Crystal, Space group, Functional, Highest longitudinal piezoelectric g constant [mV m/N], Highest piezoelectric coupling k² for thickness-longitudinal vibration [%], max. thickness-shear k² [%], "max. harvester FoM e31,f²/ε [GPa]"
GaFe₂Bi₃O₉, #9, "r2SCAN+U, with HSE06's ε∞", 125.8, 37.8, 61.2, 59.4
GaFeBi₂O₆, #146, "r2SCAN+U, with HSE06's ε∞", 132.4, 38.9, 66.8, 73.2
wurtzite MnO, P63mc, "r2SCAN, with HSE06's ε∞", 158.6, 4.9, 15.9, 13.4
CrMg₃Li₆Ge₂O₁₂, #1, "r2SCAN+U, with HSE06's ε∞", 181.6, 15.3, 18.1, 13.7